According to MS2, ScPb2NbO6 [Pmm2] (remark: doubtful) has a mean electron mass of 0.95 m_e.
According to PBE, a two-dimensional (2D) nanosheet of GaIn3Se3S (under an in-plane biaxial strain of -2.4%) has a calculated band gap of 1.93 eV.
At the PET-OMAD-S+D3(BJ) (machine-learned potential) level, W4SSe7 [P3m1] (+2% equibiaxial strain in (0001), other strain components zero) shows an energy relative to the unstrained cell of 12.35 meV/atom and a mean in-plane stress, positive in tension of 5.114 GPa.
According to PET-OMat-S (machine-learned potential), NiCo2Nb [P4/mmm] has a volume of 12.7 Å³/atom.
At the PBE level, Ni3CoSi4 [Pm] (shear strain of +1.5% between the [100] and [010] directions) shows a density of states within about 0.2 eV of the Fermi level of 0.277 states/eV per atom, an energy relative to the unstrained cell of 1.131 meV/atom and a shear stress of 1.992 GPa.
According to PBEsol, Zr5SnBa4O15 [Cmmm] (remark: doubtful) has a hole mass (harmonic mean over directions) of 1.289 m_e.
At the PBE level, ZrSiC2 [R3m] (remark: without LO-TO splitting) shows a top optical phonon of 752 cm-1.
At the PBEsol level, GeSi5C2 [R3m] ((0001) biaxial strain, ε = +1%) shows a strain normal to the (0001) plane of -0.907 %.
According to PBEsol, CoAgO2 [R-3m] (remark: without LO-TO splitting) has a top optical phonon of 540 cm-1.
At the SevenNet-0 (machine-learned potential) level, CSi3 [R3m] shows a lowest optical phonon at the zone centre (negative if imaginary) of 160.6 cm⁻¹.
At the PET-OMAD-S (machine-learned potential) level, a sheet of W3S4Se2 (-3% uniaxial strain along a shortest lattice vector) shows an energy relative to the unstrained cell of 10.72 meV/atom and a uniaxial stress, positive in tension of -4.100 N/m.
According to revPBE, MoIr6Si6 [P6/mmm] (remark: doubtful: it includes the strain energy of another functional's geometry) has an energy of formation of -0.25 eV/atom.
According to PBEsol, WMo3N4 [C2/m] (+2.4% biaxial strain in the (100) plane) has a density of states within about 0.2 eV of the Fermi level of 0.428 states/eV per atom, an energy relative to the unstrained cell of 23.45 meV/atom and a mean in-plane stress, positive in tension of 15.25 GPa.
According to SevenNet-l3i5 (machine-learned potential), AlGaO3 [Cm] (+1% equibiaxial strain in (001), other strain components zero) has an energy relative to the unstrained cell of 2.527 meV/atom and a mean in-plane stress, positive in tension of 3.867 GPa.
At the rSCAN level, MnCl2 [P-3m1] (remark: not the ground state) shows a largest spin moment on one atom of 4.480 μB.
According to GFN1-xTB (tight binding), B3P2As [I-4m2] (under uniaxial strain of -0.5% in the [100] direction) (remark: without LO-TO splitting) has a top optical phonon of 766 cm-1.
At the PBEsol level, Sn [Fm-3m] (+2.4% uniaxial strain along [111]) (remark: doubtful: the k-mesh, or the interpolation on it, may be too coarse) shows a lattice constant a of 4.738 Å, a density of 7.419 g/cm³, a mean distance to the nearest neighbour of 3.309 Å, a shortest distance from Sn to its first shell of neighbours of 3.309 Å, a longest distance from Sn to its first shell of neighbours of 3.391 Å and a mean transverse strain of -1.242 %. In experiments on unstrained Sn (white tin (β, body-centred tetragonal), I41/amd), the density is 7.3 g/cm³.
At the PBEsol level, Rb2NaSbI6 [P4/mmm] shows a density of 3.999 g/cm³, a mean distance to the nearest neighbour of 3.138 Å, a lattice constant a of 6.005 Å, a lattice constant c of 12.40 Å and a mean distance from the Na site to its 6 nearest neighbours of 3.086 Å.
At the PBEsol level, Cu5W [P6322] shows a lattice constant a of 4.451 Å, a lattice constant c of 8.540 Å, a density of 11.37 g/cm³, a mean distance to the nearest neighbour of 2.556 Å, a shortest distance from Cu to its first shell of neighbours of 2.542 Å and a longest distance from Cu to its first shell of neighbours of 2.604 Å.
At the PET-OMat-S+D3(BJ) (machine-learned potential) level, Sb4S3Te3 [C2/m] (remark: without LO-TO splitting) shows a top optical phonon of 244 cm-1.
At the PET-OMAD-S (machine-learned potential) level, ScAlN2 [P4/mmm] (on the lattice of ScGaN2) shows a shear modulus (Hill average) of 150.8 GPa, a Young's modulus (Hill average) of 355.6 GPa, an elastic constant C11 of 429.7 GPa, an elastic constant C12 of 15.14 GPa, an elastic constant C13 of 115.3 GPa and an elastic constant C33 of 312.5 GPa.
According to PBE, CsPbCl2I [Pmmm] has a volume of 42.6 Å³/atom.
At the r2SCAN level, Al2B3N5 [R3m] shows an energy of formation of -1.14 eV/atom.
According to PBEsol, CoPtSi [F-43m] has an energy of formation of -0.57 eV/atom.
According to PBEsol, BeCd4Se2Te3 [Imm2] has an energy of formation of -0.41 eV/atom.
At the PBEsol level, NbTi2N3 [P-3m1] ((0001) biaxial strain, ε = +1.6%) shows a volume of 9.9 Å³/atom.
According to PBE, SnSi4C5 [P3m1] (+1.5% equibiaxial strain in (11-20), other strain components zero) has an energy relative to the unstrained cell of 7.804 meV/atom and a mean in-plane stress, positive in tension of 6.982 GPa.
At the r2SCAN level, Si3GeO8 [Pmmm] (under uniaxial strain of +0.5% in the [100] direction) shows a volume of 8.2 Å³/atom.
According to HSE06, AlBe2N2Cl [P-6m2] has a calculated smallest direct gap of 3.371 eV.
According to GW (G0W0 from PBEsol), Zn4SSeTe2 [P3m1] has a calculated band gap of 1.18 eV.
At the PBE level, ScLaSi2O7 [C2] shows a mean distance from the La site to its 6 nearest neighbours of 2.448 Å.
At the HSE06 level, rock-salt InN shows a calculated smallest direct gap of 1.828 eV. Experiment gives InN (wurtzite, P63mc) a band gap of 0.69 eV (0 K).